Simulation summary

| crystal | space group | system | method | result |
|---|---|---|---|---|
| In5Os(BO3)6 | P321 | - | r2SCAN meta-GGA | crystal density 6.00 g/cm3; formation energy with respect to competing phases 45 meV atom⁻¹; cohesive energy 5.76 eV per atom |
| Ba₂C₆O | P-3m1 | - | r2SCAN meta-GGA | average surface energy of the equilibrium crystal shape 0.72 J/m^2; Wulff area fraction of the main facet family 54 %; flatness of the equilibrium crystal habit 3.83; equilibrium crystal shape (ECS) elongation 1; sphericity of the Wulff shape 0.70; energy of formation of a 5 nm nanocrystal -0.571 eV per atom |
| bismuth aluminum oxide BiAlO₃ | R-3 | - | a calculation of effective masses (r²SCAN on HSE06's structure, without spin-orbit coupling) | splitting between the spin-up and spin-down conduction band minima 0.00 eV; vertical energy gap from the conduction band edge to the next band up 0.94 eV; minimum energy spacing between the highest and second-highest valence bands near the band edge 0.42 eV; hole effective mass in the lightest direction 1.06 mₑ; maximum eigenvalue of the hole effective-mass tensor 1.53 mₑ; splitting between the spin-up and spin-down valence band maxima 0.00 eV |
| TiVGe | P4/nmm | (112) surface | r2SCAN meta-GGA | work function φ 4.14 eV |